DFT results

Compound	Symmetry	Case	Method	Remark	Result
Ni4 Se1	I-42m	cell parameters taken from Pd4Se	r2SCAN meta-GGA	-	spin polarisation near the Fermi level -70.72 %; largest spin moment on one atom 0.518 μB
O6 Ta1 V2 Zr1	R3	-	r2SCAN meta-GGA	-	spin polarisation near the Fermi level -99.99 %; largest spin moment on one atom 2.401 μB
VRhCoPt	Pmmm	-	DFT (PBEsol)	doubtful	spin polarisation near the Fermi level -19.70 %
Cu3 Ni2	Immm	+2% (100) biaxial strain, out-of-plane dimension fixed	SCAN+rVV10	doubtful	spin polarisation near the Fermi level -58.64 %
MnBiO	R-3m	-	r2SCAN meta-GGA	doubtful	spin polarisation near the Fermi level 50.11 %
Al1 Pd12 Ti1 V2	I4/mmm	-	DFT (PBEsol)	doubtful: the average over energy may be far from the value at the Fermi level itself, and can even change the other way	spin polarisation near the Fermi level 49.41 %
Al1 Sn1 V6	Pm-3	-	HISS	-	spin polarisation near the Fermi level -42.68 %; largest spin moment on one atom 0.386 μB
Ag2 Cu2 O3	I41/amd	-	DFT (PBEsol)	-	spin polarisation near the Fermi level 3.06 %
O3 Pb1 Ru1	Pnma	pressurized to 4 GPa	DFT (PBEsol)	doubtful: the cell's symmetry or starting geometry may have kept it from a lower structure	spin polarisation near the Fermi level -10.89 %; largest spin moment on one atom 0.459 μB
Mo3CrN4	R-3m	-	r2SCAN meta-GGA	-	spin polarisation near the Fermi level 9.92 %
In4 Mn1 Pd5	P4/mmm	cell parameters taken from Mg4MnPd5	r2SCAN meta-GGA	-	spin polarisation near the Fermi level -11.39 %
Al1 Cu4 Ni2	R3m	-1.6% (0001) biaxial strain	HSE06 hybrid DFT	doubtful	spin polarisation near the Fermi level -13.02 %
Co1 Ge2 Ni3	P4mm	cell parameters taken from PtNi3Ge2	r2SCAN meta-GGA	-	spin polarisation near the Fermi level -12.23 %; largest spin moment on one atom 1.462 μB
Ba2CoB2O6	R-3m	+3.6% biaxial strain in the (0001) plane, other dimensions held	DFT (PBEsol)	-	spin polarisation near the Fermi level -99.98 %; largest spin moment on one atom 2.588 μB; energy relative to the unstrained cell 30.36 meV/atom; mean in-plane stress, positive in tension 10.63 GPa
Ta3VS6Se2	P3m1	-	rVV10	doubtful: a missing or small moment may come from starting with too little spin, or none	spin polarisation near the Fermi level -4.35 %
Al5 Cu4 Mn1	P4/mmm	-	r2SCAN meta-GGA	-	spin polarisation near the Fermi level -13.25 %; largest spin moment on one atom 2.575 μB